{"compound": "near-interface dangling-bond defect on a Si atom bonded to three O atoms, in SiO2 on (001) silicon (model 3)", "system": "3.6 Å into the amorphous SiO2 from interface 2, total charge 0, reaction: Si• + H2O → Si-OH + H", "method": "r²SCAN+rVV10", "remark": "one path at one site in one model; the bonds that change differ from those named; the products have a lower arrangement; not checked against measurements", "activation energy of the reverse reaction [eV]": 0.67}
{"compound": "a-Si3N4 with coverages of 4.3 nm⁻² for F and 4.3 nm⁻² for NH", "system": "etch step (*N)2(*NH)SiF + H2O(g) → (*N)2SiF(OH)···*NH2 (H2O adding across the Si-N back bond (to *NH)), Si with F at 1.59 Å and N at 1.69, 1.80 and 1.84 Å in the initial state, 1.16 nm² per cell", "method": "r²SCAN+rVV10", "remark": "this method missed its lab check on barriers; its edge-sharing tetrahedra may be unusually reactive; one patch of a glass that a learned potential made; one site of one small amorphous model; other bonds change too; the surface is metastable, as it has a lower form", "activation energy of the reverse reaction [eV]": 3.85}
{"compound": "α-cristobalite SiO2(101) with a single-silanol surface concentration of 4.9 × 10¹⁴ cm⁻²", "system": "reaction B-O-H* + InMe3 → B-O-InMe2* + CH4 (next cycle's ligand exchange; following O-H* + BCl3 → O-BCl2* + HCl and then O-BCl2* + H2O → O-BCl(OH)* + HCl and then O-BCl(OH)* + H2O → O-B(OH)2* + HCl; the grafted B is bonded to one O of the surface), computational cell spanning 1.63 nm^2", "method": "rev-vdW-DF2//r²SCAN+rVV10", "remark": "r2SCAN+rVV10 missed its lab check on barriers; other bonds change too", "reverse activation energy relative to the adsorbed products [eV]": 1.51}
{"compound": "a Si dangling bond (backed by three O) near the interface of SiO2 on the polar faces of 4H-SiC", "system": "4.6 Å into the amorphous SiO2 from interface 1, the Si face, (0001), of 4H-SiC against SiO2, total charge 0, reaction: Si-H + H2S → Si-SH + H2", "method": "hybrid DFT (HSE06)", "remark": "one path at one site in one model; an end point may not be fully relaxed; the path dips below its end; the products have a lower arrangement; not checked against measurements", "activation energy of the reverse reaction [eV]": 2.23, "energy of the final state relative to the initial state [eV]": -0.22}
{"compound": "regular O atom near the interface of Al2O3 on As-terminated In0.5Ga0.5As(001)", "system": "1.5 Å into the amorphous Al2O3 from interface 1, the upper As-terminated (001) face of In0.5Ga0.5As against Al2O3, total charge +1, reaction: H in a bond of the channel → H on the interface's O", "method": "HISS", "remark": "one path at one site in one model; an end point may not be fully relaxed; more than one step, with one saddle converged; not checked against measurements", "activation energy of the reverse reaction [eV]": 0.99}
{"compound": "otherwise adsorbate-free Si(001) 2×1 surface with one C atom in the subsurface directly under the adsorption site", "system": "reaction BH2* → BH* + H* (decomposition of an adsorbed fragment; the group's H moves to a surface Si atom that is three or more bonds from its site, and its B atom bonds to a surface Si atom that is two bonds from its site) at the two atoms of one dimer (Si-BH2 and Si-H), 2.36 nm² simulation cell", "method": "HSE06-D3(BJ)//r²SCAN+rVV10", "remark": "r2SCAN+rVV10 missed its lab check on barriers; a further reaction gives a lower product; may be too high, as neighbouring dimers tilt alike at a saddle; the surface rearranged as it relaxed", "reverse reaction barrier [eV]": 1.09}
{"compound": "bare Si(100), with buckled dimers (p(2×2))", "system": "reaction SiH(NMe2)3 → SiH(NMe2)2* + NMe2* (dissociative adsorption), 1.18 nm² cell", "method": "rev-vdW-DF2//r²SCAN+rVV10", "remark": "r2SCAN+rVV10 missed its lab check on barriers; other bonds change too", "reverse barrier height [eV]": 1.17}
{"compound": "a Ge dangling bond (backed by two Si and one Ge) near the interface of SiO2 on relaxed Si0.5Ge0.5(001)", "system": "0.5 Å into the Si0.5Ge0.5 from interface 2, total charge 0, reaction: Ge-H → bare Ge + H on a nearby anion", "method": "RPBE", "remark": "one path at one site in one model; the end is hardly a minimum; the same calculation in HSE06 missed its lab check", "activation energy of the reverse reaction [eV]": 0.01, "energy of the final state relative to the initial state [eV]": 1.74}